formula & space group & functional & remark & result & experimental value \\
\hline
SnS & Cmc21 & r2SCAN+rVV10 & - & gap slope with pressure -208 meV/GPa; calculated gap slope with log volume 5.54 eV; calculated least direct gap slope with log volume 4.77 eV; hydrostatic bulk modulus 26.7 GPa & SnS (gamma): bulk modulus 86 GPa \\
Nd4Cu(TeO3)5Cl3 & C2 & r2SCAN & 4f levels left out & energy above hull 0.0 meV/atom; density 5.65 g/cm³; formation energy with spin-orbit coupling -2.106 eV/atom & - \\
Hf6CoCu & I4/mmm & r2SCAN & - & quadrupole coupling size (Cu) 9.72 MHz; highest NQR line (Cu) 4.86 MHz & - \\
NbMnPt2 & P4/mmm & r2SCAN & - & reflectance (450 nm) 58 %; reflectance (550 nm) 62 %; reflectance (633 nm) 60 %; reflectance (650 nm) 60 % & - \\
HfNi15Sb4 & P4/mmm & r2SCAN & - & mean Bader basin volume (Hf) 11.9 Å³; mean Bader basin volume (Ni) 11.6 Å³; mean Bader basin volume (Sb) 16.3 Å³ & - \\
Mg5Pt4Ga & P4/mmm & r2SCAN & - & states at Fermi level with spin-orbit coupling 0.35 per eV per atom & - \\
Y3CP & Cmcm & r2SCAN & - & volume 21.1 Å³ per atom & - \\
Zn3Sn & P-1 & r2SCAN & - & plasma frequency 6.88 eV; rms Fermi velocity 11.4 ×10⁵ m/s; resistivity times mean free path 12.7 ×10⁻¹⁶ Ω m²; lowest plasma frequency 5.52 eV; highest plasma frequency 8.31 eV; resistivity times mean free path along best axis 9.17 ×10⁻¹⁶ Ω m² & - \\
Fr2NbSCl5 & I4mm & HSE06 & - & calculated least direct gap 3.14 eV; calculated band gap with spin-orbit coupling 3.00 eV; calculated least direct gap with spin-orbit coupling 3.10 eV & - \\
Ti3TaIr12 & P4/mmm & r2SCAN & - & interband ε2 (0.5 eV) 36; interband ε2 (0.75 eV) 25; interband ε2 (1 eV) 27; interband ε2 (1.25 eV) 42; interband ε2 (1.5 eV) 22; interband ε2 (2 eV) 36 & - \\
ZrV2F8 & C2/m & HSE06 & - & calculated band gap 2.98 eV & - \\
Zr3Ta & Cmcm & r2SCAN & - & states at Fermi level with spin-orbit coupling 0.85 per eV per atom; cohesive energy with spin-orbit coupling 5.95 eV/atom & - \\
MgHfRuPt & F-43m & r2SCAN & - & formation energy -0.82 eV per atom & - \\
K2Zr(BO3)2 & R-3m & r2SCAN & - & field gradient Vzz (O) -6.24 ×10²¹ V/m²; field gradient's asymmetry (O) 0.83; quadrupole coupling size (O) 3.86 MHz; highest NQR line (O) 1.05 MHz & - \\
Ba4ScRe2O12 & R-3m & HSE06 & - & calculated band gap 0.15 eV & - \\
Ti9NbAl2 & P4/mmm & r2SCAN & - & mean interband ε2 from 800 to 2500 nm 52 & - \\
NiCu5Ge2 & Pbam & r2SCAN & - & volume 12.1 Å³ per atom & - \\
Sn2TeBr2 & R-3m & r2SCAN+rVV10 & - & band centre from the valence band top (filled shells, Te 5p) -2.43 eV; electrons per atom (filled shells, Br 4p) 5.3; band centre from the valence band top (filled shells, Br 4p) -3.06 eV & - \\
Cs3Cu2I5 & Pnma & r2SCAN+rVV10 & - & mean Bader charge (Cs) 0.82 e; mean Bader charge (Cu) 0.32 e; mean Bader charge (I) -0.62 e & - \\
Ti5FeZn4 & P4/mmm & r2SCAN & - & magnetisation 0.028 T; spin polarisation at Fermi level 18 % & - \\
LaNiGe2Si & I4mm & r2SCAN & - & shear modulus 58.4 GPa; Young's modulus 148 GPa; Poisson ratio 0.26; density 6.79 g/cm³; hydrostatic bulk modulus 105 GPa; universal anisotropy index 0.10 & - \\
CaZnCo2F8 & Cmmm & r2SCAN+U & - & Curie Weiss temperature -10 K & - \\
Co2MnTe6 & C2/m & r2SCAN+rVV10 & - & states at the Fermi level 0.34 per eV per atom & - \\
BaPd6Ge4 & P-6m2 & r2SCAN & - & plasma frequency 3.52 eV; rms Fermi velocity 4.64 ×10⁵ m/s; resistivity times mean free path 19.7 ×10⁻¹⁶ Ω m²; lowest plasma frequency 2.75 eV; highest plasma frequency 4.69 eV; resistivity times mean free path along best axis 11.9 ×10⁻¹⁶ Ω m² & - \\